At the r2SCAN level, CaNiAl2 (space group Cmcm) (element: H) shows a mean binding energy of hydrogen atoms occupying interstitial voids of 0.34 eV/atom, a volume expansion upon H insertion of 0.7 %, a hydrogen uptake in atoms per formula unit of 1, an energy of the H-filled structure relative to competing phases of 117 meV/atom and an abs(ΔV) per H atom added of 0.6 Å^3.
According to r2SCAN, C15 Laves phase BaPd2 (space group Fd-3m) (element: H) has a mean binding energy of hydrogen atoms occupying interstitial voids of 0.19 eV/atom, a volume expansion upon H insertion of 6.0 %, an energy of the H-filled structure relative to competing phases of 17 meV/atom, a volume expansion per absorbed hydrogen atom of 7.7 Å^3 and a mean hydrogen binding energy in the H-filled host of 0.19 eV.
According to r2SCAN, Hf1 Mn2 (space group P63/mmc, #194) (element: H) has a mean binding energy of hydrogen atoms occupying interstitial voids of 0.21 eV/atom, a volume expansion upon H insertion of 19.2 %, a hydrogen uptake in atoms per formula unit of 3, an energy of the H-filled structure relative to competing phases of 76 meV/atom and an abs(ΔV) per H atom added of 3.0 Å^3.
According to r2SCAN, Ca2Pt2Al (space group C2/c) (element: H) has a mean binding energy of hydrogen atoms occupying interstitial voids of 0.13 eV/atom, a volume expansion upon H insertion of 0.1 %, a hydrogen uptake in atoms per formula unit of 1, an energy of the H-filled structure relative to competing phases of 58 meV/atom and a volume expansion per absorbed hydrogen atom of 0.1 Å^3.
At the r2SCAN level, In1 Lu1 Mg1 (space group P-62m, #189) (element: H) shows a mean binding energy of hydrogen atoms occupying interstitial voids of 0.18 eV/atom, a volume expansion upon H insertion of 2.5 %, a hydrogen uptake in atoms per formula unit of 1 and an energy of the H-filled structure relative to competing phases of 122 meV/atom.